{"compound": "ordered Ga0.25Al0.75Sb", "space_group": "P-4m2", "method": "SCAN", "electron band mass [m0]": 0.15}
{"compound": "Nb3Cu", "space_group": "Pm-3n", "method": "PET-OMAD-S (machine-learned potential)", "frequency of the lowest Γ-point optical mode (negative values denote imaginary frequencies) [cm-1]": 69.25}
{"compound": "Hf6NiGe2", "space_group": "P-62m", "system": "uniaxial ε_[0001] = +1%, ε⊥ = 0", "method": "PBEsol", "frequency of the lowest Γ-point optical mode (negative values denote imaginary frequencies) [cm-1]": 97.42}
{"compound": "ScAl5N6", "space_group": "P-4m2", "system": "(110) plane strained biaxially by -1.6%", "method": "PET-MAD-S 1.6 (machine-learned potential)", "mean atomic volume [A^3/atom]": 10.9}
{"compound": "Li2GeSe3", "space_group": "Imm2", "system": "+1% biaxial strain in the (001) plane", "method": "rSCAN", "mean atomic volume [A^3/atom]": 23.8}
{"compound": "Ba2TcH7", "space_group": "Cm", "method": "r2SCAN", "mean atomic volume [A^3/atom]": 14.3}
{"compound": "ScMnCo4", "space_group": "F-43m", "system": "at the lattice parameters of YMnCo4", "method": "PBEsol", "remark": "without LO-TO splitting", "highest-frequency Γ mode without LO–TO splitting [cm-1]": 329}
{"compound": "CaBiS2Br", "space_group": "C2/m", "system": "+2% biaxial strain in the (010) plane", "method": "HSE06", "calculated bandgap energy [eV]": 2.76}
{"compound": "MoIr2", "space_group": "Cmcm", "method": "PBEsol", "mean atomic volume [A^3/atom]": 14.3}
{"compound": "MnFeB2", "space_group": "Imm2", "method": "MACE-MPA-0 (machine-learned potential)", "mean atomic volume [A^3/atom]": 8.7}
{"compound": "MgAg2ZrSe4", "space_group": "I-42m", "method": "r2SCAN", "harmonic mean of the directional hole effective masses [m0]": 1.720}
{"compound": "ordered Ga0.25Al0.75P0.5As0.5", "space_group": "Pmm2", "system": "6 GPa", "method": "rVV10", "calculated Eg^dir [eV]": 1.361}